Q: What does r2SCAN give for SnK2O3 (#62) (T = 300 K)?
A: The lattice thermal conductivity (a) is 2.3 W/(m K), the lattice thermal conductivity (b) is 1.1 W/(m K) and the lattice thermal conductivity (c) is 0.94 W/(m K).

Q: What does r2SCAN give for BaGd2PtO5 (P4/mbm) (at 600 K)?
A: The lattice thermal conductivity (a) is 1.6 W/(m K), the lattice thermal conductivity (b) is 1.6 W/(m K) and the lattice thermal conductivity (c) is 2.2 W/(m K).

Task: estimate the r2SCAN+U result for CoZnGeO4 (#91) (T = 600 K).
Answer: lattice thermal conductivity 7.7 W/(m K), isotopically pure lattice thermal conductivity 7.7 W/(m K), lattice thermal conductivity in 100 nm grains 4.7 W/(m K), lattice thermal diffusivity 2.1 mm²/s, isochoric heat capacity 3.68 MJ/(m³ K) and heat capacity weighted anharmonic linewidth percent of frequency 3.3

Task: estimate the r2SCAN result for beta-Ga2Se3 (T = 600 K).
Answer: lattice thermal conductivity (a) 2.6 W/(m K), lattice thermal conductivity (b) 2.1 W/(m K) and lattice thermal conductivity (c) 2.9 W/(m K)

Task: estimate the r2SCAN+rVV10 result for GaS (#160) (T = 600 K).
Answer: lattice thermal conductivity (a) 17 W/(m K), lattice thermal conductivity (b) 17 W/(m K) and lattice thermal conductivity (c) 1.2 W/(m K)

Task: estimate the r2SCAN result for DyLiP4O12 (#15) (T = 300 K).
Answer: lattice thermal conductivity 2.9 W/(m K), isotopically pure lattice thermal conductivity 2.9 W/(m K), lattice thermal conductivity in 100 nm grains 2.2 W/(m K), lattice thermal diffusivity 1.4 mm²/s, isochoric heat capacity 2.12 MJ/(m³ K) and heat capacity weighted anharmonic linewidth percent of frequency 1.7

Q: What does r2SCAN give for Rb3TaO8 (#121) (T = 300 K)?
A: The lattice thermal conductivity (a) is 0.80 W/(m K), the lattice thermal conductivity (b) is 0.80 W/(m K) and the lattice thermal conductivity (c) is 0.70 W/(m K).

Task: estimate the r2SCAN result for WTiZnBa3O9 (#186) (T = 300 K).
Answer: lattice thermal conductivity (a) 2.2 W/(m K), lattice thermal conductivity (b) 2.2 W/(m K) and lattice thermal conductivity (c) 2.5 W/(m K)

Task: estimate the r2SCAN result for EuHCl (#129) (T = 600 K).
Answer: lattice thermal conductivity 1.6 W/(m K), isotopically pure lattice thermal conductivity 1.6 W/(m K), lattice thermal conductivity in 100 nm grains 1.3 W/(m K), lattice thermal diffusivity 0.78 mm²/s, isochoric heat capacity 1.99 MJ/(m³ K) and heat capacity weighted anharmonic linewidth percent of frequency 7.9

Task: estimate the r2SCAN result for Co2FeB (#62) (T = 300 K) (remark: metallic, and in good metals electrons carry most of the heat; the lattice part leaves out scattering by electrons, so may be too high).
Answer: lattice thermal conductivity 9.8 W/(m K), isotopically pure lattice thermal conductivity 9.9 W/(m K), lattice thermal conductivity in 100 nm grains 7.1 W/(m K), lattice thermal diffusivity 2.7 mm²/s, isochoric heat capacity 3.63 MJ/(m³ K) and heat capacity weighted anharmonic linewidth percent of frequency 0.77

Q: What does r2SCAN+U give for VIn2ZnO6 (#1) (T = 300 K)?
A: The lattice thermal conductivity (a) is 5.8 W/(m K), the lattice thermal conductivity (b) is 6.0 W/(m K) and the lattice thermal conductivity (c) is 5.8 W/(m K).

Task: estimate the r2SCAN result for Th2N2Se (P-3m1) (at 600 K).
Answer: lattice thermal conductivity 7.1 W/(m K), isotopically pure lattice thermal conductivity 7.2 W/(m K), lattice thermal conductivity in 100 nm grains 5.1 W/(m K), lattice thermal diffusivity 3.6 mm²/s, isochoric heat capacity 1.95 MJ/(m³ K) and heat capacity weighted anharmonic linewidth percent of frequency 1.7

Q: What does r2SCAN give for Sm3RbF10 (#225) (T = 600 K)?
A: The lattice thermal conductivity is 1.6 W/(m K), the isotopically pure lattice thermal conductivity is 1.6 W/(m K), the lattice thermal conductivity in 100 nm grains is 1.3 W/(m K), the lattice thermal diffusivity is 0.58 mm²/s, the isochoric heat capacity is 2.68 MJ/(m³ K) and the heat capacity weighted anharmonic linewidth percent of frequency is 7.9.

Task: estimate the r2SCAN+U+rVV10 result for VLiCl4 (#2) (T = 300 K).
Answer: lattice thermal conductivity (a) 6.2 W/(m K), lattice thermal conductivity (b) 2.5 W/(m K) and lattice thermal conductivity (c) 1.4 W/(m K)

Task: estimate the r2SCAN result for CaLi2SiO4 (#121) (T = 300 K).
Answer: lattice thermal conductivity (a) 8.9 W/(m K), lattice thermal conductivity (b) 8.9 W/(m K) and lattice thermal conductivity (c) 5.9 W/(m K)

Task: estimate the r2SCAN result for Ti2PdBa4O10 (#64) (T = 300 K).
Answer: lattice thermal conductivity (a) 2.2 W/(m K), lattice thermal conductivity (b) 1.4 W/(m K) and lattice thermal conductivity (c) 2.0 W/(m K)

Q: What does r2SCAN+U give for SrVO5P (#15) (T = 600 K)?
A: The lattice thermal conductivity is 2.3 W/(m K), the isotopically pure lattice thermal conductivity is 2.3 W/(m K), the lattice thermal conductivity in 100 nm grains is 2.1 W/(m K), the lattice thermal diffusivity is 0.76 mm²/s, the isochoric heat capacity is 3.03 MJ/(m³ K) and the heat capacity weighted anharmonic linewidth percent of frequency is 4.4.

Q: What does r2SCAN give for La2Se3O9 (#62) (T = 300 K)?
A: The lattice thermal conductivity (a) is 1.1 W/(m K), the lattice thermal conductivity (b) is 0.88 W/(m K) and the lattice thermal conductivity (c) is 1.2 W/(m K).

Task: estimate the r2SCAN+rVV10 result for BiYTe3 (#160) (T = 300 K).
Answer: lattice thermal conductivity (a) 2.9 W/(m K), lattice thermal conductivity (b) 2.9 W/(m K) and lattice thermal conductivity (c) 0.94 W/(m K)

Q: What does r2SCAN+U give for Co2MgSbO6 (#146) (T = 300 K)?
A: The lattice thermal conductivity is 14 W/(m K), the isotopically pure lattice thermal conductivity is 14 W/(m K), the lattice thermal conductivity in 100 nm grains is 7.3 W/(m K), the lattice thermal diffusivity is 4.9 mm²/s, the isochoric heat capacity is 2.93 MJ/(m³ K) and the heat capacity weighted anharmonic linewidth percent of frequency is 1.1.

Task: estimate the r2SCAN+U result for CrVO4-type VPO4 (Cmcm) (at 300 K).
Answer: lattice thermal conductivity 21 W/(m K), isotopically pure lattice thermal conductivity 21 W/(m K), lattice thermal conductivity in 100 nm grains 13 W/(m K), lattice thermal diffusivity 8.7 mm²/s, isochoric heat capacity 2.45 MJ/(m³ K) and heat capacity weighted anharmonic linewidth percent of frequency 0.87

Q: What does r2SCAN+U give for VMn2O5 (#15) (T = 600 K)?
A: The lattice thermal conductivity (a) is 2.9 W/(m K), the lattice thermal conductivity (b) is 2.0 W/(m K) and the lattice thermal conductivity (c) is 2.1 W/(m K).

Q: What does r2SCAN give for chalcopyrite-type BeSiP2 (T = 300 K)?
A: The lattice thermal conductivity (a) is 120 W/(m K), the lattice thermal conductivity (b) is 120 W/(m K) and the lattice thermal conductivity (c) is 130 W/(m K).

Q: What does r2SCAN give for InScY2S6 (#146) (T = 300 K)?
A: The lattice thermal conductivity (a) is 2.3 W/(m K), the lattice thermal conductivity (b) is 2.3 W/(m K) and the lattice thermal conductivity (c) is 2.6 W/(m K).